RbAuO (I4/mmm) by r²SCAN => single-axis rms displacement u_rms (Rb, 298 K) 0.138 angstrom, single-axis rms displacement u_rms (Au, 298 K) 0.119 angstrom, single-axis rms displacement u_rms (O, 298 K) 0.130 angstrom
CuMgZn₂Se₄ (I4̄2m) by r²SCAN => single-axis rms displacement u_rms (Cu, 298 K) 0.123 angstrom, single-axis rms displacement u_rms (Mg, 298 K) 0.126 angstrom, single-axis rms displacement u_rms (Zn, 298 K) 0.123 angstrom, single-axis rms displacement u_rms (Se, 298 K) 0.110 angstrom
Ca₂SnBr₆ (P3̄1m) by r2SCAN+rVV10 => single-axis rms displacement u_rms (Ca, 298 K) 0.157 angstrom, single-axis rms displacement u_rms (Sn, 298 K) 0.188 angstrom, single-axis rms displacement u_rms (Br, 298 K) 0.176 angstrom
ScCo3C (Pm-3m) by r²SCAN => single-axis rms displacement u_rms (Sc, 298 K) 0.071 angstrom, single-axis rms displacement u_rms (Co, 298 K) 0.072 angstrom, single-axis rms displacement u_rms (C, 298 K) 0.070 angstrom
Ba₇In(BO₃)₆ (R3̄) by r²SCAN => single-axis rms displacement u_rms (Ba, 298 K) 0.103 angstrom, single-axis rms displacement u_rms (In, 298 K) 0.081 angstrom, single-axis rms displacement u_rms (B, 298 K) 0.092 angstrom, single-axis rms displacement u_rms (O, 298 K) 0.113 angstrom
Ag₃TaSe₄ (P4̄3m) by r2SCAN+rVV10 => single-axis rms displacement u_rms (Ag, 298 K) 0.189 angstrom, single-axis rms displacement u_rms (Ta, 298 K) 0.114 angstrom, single-axis rms displacement u_rms (Se, 298 K) 0.152 angstrom
BaSc₂Si₃O₁₀ (P2₁/m) by r²SCAN => single-axis rms displacement u_rms (Ba, 298 K) 0.085 angstrom, single-axis rms displacement u_rms (Sc, 298 K) 0.068 angstrom, single-axis rms displacement u_rms (Si, 298 K) 0.065 angstrom, single-axis rms displacement u_rms (O, 298 K) 0.087 angstrom
Na₂NiF₅ (C2/c) by r2SCAN+U => single-axis rms displacement u_rms (Na, 298 K) 0.138 angstrom, single-axis rms displacement u_rms (Ni, 298 K) 0.097 angstrom, single-axis rms displacement u_rms (F, 298 K) 0.146 angstrom
MgPdO₃ (R3c) by r²SCAN => single-axis rms displacement u_rms (Mg, 298 K) 0.067 angstrom, single-axis rms displacement u_rms (Pd, 298 K) 0.049 angstrom, single-axis rms displacement u_rms (O, 298 K) 0.066 angstrom
RbVO(PO4) (P212121) by r2SCAN+U => single-axis rms displacement u_rms (Rb, 298 K) 0.129 angstrom, single-axis rms displacement u_rms (V, 298 K) 0.095 angstrom, single-axis rms displacement u_rms (P, 298 K) 0.093 angstrom, single-axis rms displacement u_rms (O, 298 K) 0.125 angstrom
TbN (Fm-3m) by r²SCAN => single-axis rms displacement u_rms (Tb, 298 K) 0.060 angstrom, single-axis rms displacement u_rms (N, 298 K) 0.071 angstrom
SrVO2(PO4) (P21/c) by r²SCAN => single-axis rms displacement u_rms (Sr, 298 K) 0.094 angstrom, single-axis rms displacement u_rms (V, 298 K) 0.076 angstrom, single-axis rms displacement u_rms (P, 298 K) 0.078 angstrom, single-axis rms displacement u_rms (O, 298 K) 0.100 angstrom
SrCaTe2 (R-3m) by r2SCAN+rVV10 => single-axis rms displacement u_rms (Sr, 298 K) 0.107 angstrom, single-axis rms displacement u_rms (Ca, 298 K) 0.111 angstrom, single-axis rms displacement u_rms (Te, 298 K) 0.102 angstrom
MgHfN₂ (R3̄m) by r²SCAN => single-axis rms displacement u_rms (Mg, 298 K) 0.072 angstrom, single-axis rms displacement u_rms (Hf, 298 K) 0.054 angstrom, single-axis rms displacement u_rms (N, 298 K) 0.060 angstrom
ErCd (Pm3̄m) by r²SCAN => single-axis rms displacement u_rms (Er, 298 K) 0.102 angstrom, single-axis rms displacement u_rms (Cd, 298 K) 0.119 angstrom
BaNi2(PO4)2 (R-3) by r2SCAN+U => single-axis rms displacement u_rms (Ba, 298 K) 0.096 angstrom, single-axis rms displacement u_rms (Ni, 298 K) 0.071 angstrom, single-axis rms displacement u_rms (P, 298 K) 0.065 angstrom, single-axis rms displacement u_rms (O, 298 K) 0.084 angstrom
HgIn₄Te₃ (P2/c) by r2SCAN+rVV10 => single-axis rms displacement u_rms (Hg, 298 K) 0.150 angstrom, single-axis rms displacement u_rms (In, 298 K) 0.151 angstrom, single-axis rms displacement u_rms (Te, 298 K) 0.129 angstrom
Ge₅Te₆ (R3̄m) by r2SCAN+rVV10 => single-axis rms displacement u_rms (Ge, 298 K) 0.123 angstrom, single-axis rms displacement u_rms (Te, 298 K) 0.104 angstrom
CoAsO4 (I41md) by r2SCAN+U => single-axis rms displacement u_rms (Co, 298 K) 0.046 angstrom, single-axis rms displacement u_rms (As, 298 K) 0.049 angstrom, single-axis rms displacement u_rms (O, 298 K) 0.064 angstrom
YBi2O4Cl (P4/mmm) by r²SCAN => single-axis rms displacement u_rms (Y, 298 K) 0.076 angstrom, single-axis rms displacement u_rms (Bi, 298 K) 0.075 angstrom, single-axis rms displacement u_rms (O, 298 K) 0.084 angstrom, single-axis rms displacement u_rms (Cl, 298 K) 0.131 angstrom
BaSrZn₂O₂Te₂ (P3m1) by r²SCAN => single-axis rms displacement u_rms (Ba, 298 K) 0.102 angstrom, single-axis rms displacement u_rms (Sr, 298 K) 0.101 angstrom, single-axis rms displacement u_rms (Zn, 298 K) 0.113 angstrom, single-axis rms displacement u_rms (O, 298 K) 0.108 angstrom, single-axis rms displacement u_rms (Te, 298 K) 0.101 angstrom
type-IV clathrate Si (P6/mmm) by r²SCAN => single-axis rms displacement u_rms (Si, 298 K) 0.079 angstrom
SmF3 (Pnma) by r²SCAN => single-axis rms displacement u_rms (Sm, 298 K) 0.064 angstrom, single-axis rms displacement u_rms (F, 298 K) 0.093 angstrom
NH₄In(C₂O₄)₂·2H₂O (P6₂22) by r2SCAN+rVV10 => single-axis rms displacement u_rms (N, 298 K) 0.207 angstrom, single-axis rms displacement u_rms (H, 298 K) 0.251 angstrom, single-axis rms displacement u_rms (In, 298 K) 0.117 angstrom, single-axis rms displacement u_rms (C, 298 K) 0.128 angstrom, single-axis rms displacement u_rms (O, 298 K) 0.162 angstrom
Ba₂Bi₂O₂S₃ (C2/m) by r2SCAN+rVV10 => single-axis rms displacement u_rms (Ba, 298 K) 0.098 angstrom, single-axis rms displacement u_rms (Bi, 298 K) 0.101 angstrom, single-axis rms displacement u_rms (O, 298 K) 0.103 angstrom, single-axis rms displacement u_rms (S, 298 K) 0.114 angstrom
LaZnPO (P4/nmm) by r²SCAN => single-axis rms displacement u_rms (La, 298 K) 0.075 angstrom, single-axis rms displacement u_rms (Zn, 298 K) 0.100 angstrom, single-axis rms displacement u_rms (P, 298 K) 0.088 angstrom, single-axis rms displacement u_rms (O, 298 K) 0.083 angstrom
K₂Hf₃OF₁₂ (R3̄m) by r²SCAN => single-axis rms displacement u_rms (K, 298 K) 0.143 angstrom, single-axis rms displacement u_rms (Hf, 298 K) 0.068 angstrom, single-axis rms displacement u_rms (O, 298 K) 0.080 angstrom, single-axis rms displacement u_rms (F, 298 K) 0.103 angstrom
NiFe2(PO4)2 (P21/c) by r2SCAN+U => single-axis rms displacement u_rms (Ni, 298 K) 0.076 angstrom, single-axis rms displacement u_rms (Fe, 298 K) 0.078 angstrom, single-axis rms displacement u_rms (P, 298 K) 0.068 angstrom, single-axis rms displacement u_rms (O, 298 K) 0.086 angstrom
YCuOSe (P4/nmm) by r²SCAN => single-axis rms displacement u_rms (Y, 298 K) 0.076 angstrom, single-axis rms displacement u_rms (Cu, 298 K) 0.144 angstrom, single-axis rms displacement u_rms (O, 298 K) 0.080 angstrom, single-axis rms displacement u_rms (Se, 298 K) 0.097 angstrom
Cu2HgO4 (I41/a) by r²SCAN => single-axis rms displacement u_rms (Cu, 298 K) 0.071 angstrom, single-axis rms displacement u_rms (Hg, 298 K) 0.084 angstrom, single-axis rms displacement u_rms (O, 298 K) 0.089 angstrom
CaTi₃O₇ (Pnma) by r²SCAN => single-axis rms displacement u_rms (Ca, 298 K) 0.091 angstrom, single-axis rms displacement u_rms (Ti, 298 K) 0.075 angstrom, single-axis rms displacement u_rms (O, 298 K) 0.098 angstrom
Mg₂GaO₂(BO₃) (Pbam) by r²SCAN => single-axis rms displacement u_rms (Mg, 298 K) 0.068 angstrom, single-axis rms displacement u_rms (Ga, 298 K) 0.061 angstrom, single-axis rms displacement u_rms (B, 298 K) 0.063 angstrom, single-axis rms displacement u_rms (O, 298 K) 0.067 angstrom